First-principles data

rev-vdW-DF2 run on AlH₂Cl(ads) → AlHCl(ads) + H(ads) on Al-terminated θ-phase CuAl₂(001) finished: aluminum-hydrogen distance in the activated complex (bond being broken) = 2.34 Å, absolute value of the transition-state imaginary frequency, frozen slab = 118 cm-1, q_Bader(ads) at the TS = -1.22 e, E_ZPE(TS) − E_ZPE(IS) = -0.05 eV
rev-vdW-DF2 run on AlH₂F* → AlHF* + H* on the Al-terminated RuAl(100) surface finished: aluminum-hydrogen distance in the activated complex (bond being broken) = 3.70 Å, absolute value of the transition-state imaginary frequency, frozen slab = 263 cm-1, q_Bader(ads) at the TS = -0.52 e, E_ZPE(TS) − E_ZPE(IS) = -0.09 eV
rev-vdW-DF2 run on AlH₂(CH₃)(ads) → AlH(CH₃)(ads) + H(ads) on IrAl(110) with mixed Al/Ir termination finished: aluminum-hydrogen distance in the activated complex (bond being broken) = 2.80 Å, absolute value of the transition-state imaginary frequency, frozen slab = 407 cm-1, q_Bader(ads) at the TS = 0.95 e, E_ZPE(TS) − E_ZPE(IS) = -0.06 eV
rev-vdW-DF2 run on surface reaction AlH₃F* + TiF₃* → TiHF₃* + AlH₂F* on the Al-terminated γ-TiAl(110) surface (remark: the barrier may be far too high, as the path may not begin at the reactant's lowest pose; the path may not begin at the reactant's pose) finished: aluminum-hydrogen distance in the activated complex (bond being broken) = 2.12 Å, H-Ti bond length in the transition state (forming bond) = 2.77 Å, absolute value of the transition-state imaginary frequency, frozen slab = 452 cm-1, q_Bader(ads) at the TS = -3.22 e, E_ZPE(TS) − E_ZPE(IS) = -0.06 eV
rev-vdW-DF2 run on AlH₂(CH₃CH(CH₃)O)(ads) → AlH(CH₃CH(CH₃)O)(ads) + H(ads) on Al₃Ti(110) (Al-terminated) finished: aluminum-hydrogen distance in the activated complex (bond being broken) = 3.02 Å, absolute value of the transition-state imaginary frequency, frozen slab = 449 cm-1, q_Bader(ads) at the TS = -1.25 e, E_ZPE(TS) − E_ZPE(IS) = -0.07 eV
rev-vdW-DF2 run on AlHF₂(ads) → AlF₂(ads) + H(ads) on CoAl(110) with mixed Al/Co termination finished: aluminum-hydrogen distance in the activated complex (bond being broken) = 2.35 Å, absolute value of the transition-state imaginary frequency, frozen slab = 353 cm-1, q_Bader(ads) at the TS = -0.08 e
rev-vdW-DF2 run on reaction AlH(N(CH3)2)* → Al(N(CH3)2)* + H* on Al-terminated Al3Ta(110) finished: aluminum-hydrogen distance in the activated complex (bond being broken) = 3.30 Å, absolute value of the transition-state imaginary frequency, frozen slab = 351 cm-1, q_Bader(ads) at the TS = -1.00 e, E_ZPE(TS) − E_ZPE(IS) = -0.04 eV
rev-vdW-DF2 run on AlHCl₂(ads) → AlCl₂(ads) + H(ads) on Al₃Sc(111) with mixed Al/Sc termination finished: aluminum-hydrogen distance in the activated complex (bond being broken) = 1.93 Å, absolute value of the transition-state imaginary frequency, frozen slab = 121 cm-1, q_Bader(ads) at the TS = -1.14 e, E_ZPE(TS) − E_ZPE(IS) = -0.07 eV